Calculated properties

At the PBE+D3(BJ) level, triclinic GeSiO₄ (P1) (C2 order with 75% unlike pairs) shows a total energy with respect to the P21-ordered phase of -1.031 meV per atom.